When Al2CS (P-4m2) is calculated with DFT (r2SCAN), the Al-site Vzz is -5.76 ×10²¹ V/m², the EFG asymmetry (Al) is 0.59, the magnitude of CQ(Al) is 20.4 MHz, the frequency of the uppermost Al NQR line is 5.78 MHz, the C-site Vzz is -0.67 ×10²¹ V/m² and the EFG asymmetry (C) is 0.00.
We ran r²SCAN + spin-orbit coupling on C17H13AgClN3S (P-1) and found that its valence-band spin splitting Δv is 0.00 meV, its VB spin-splitting coefficient α is 0.00 eV Å, its magnitude of the conduction-band spin splitting is 0.00 meV and its conduction-band spin-splitting constant α is 0.00 eV Å.